Computed values

| Compound | Space group | Case | Theory | Remark | Defect formation enthalpy with the Fermi energy at midgap [eV] |
|---|---|---|---|---|---|
| orthorhombic Ca<sub>2</sub>O<sub>4</sub>Zr | Pbam, #55 | Ca antisite on the Zr site (CaZr), in the growth that favours it most | r2SCAN with HSE06 band edges | further charges may be stable | 0.09 |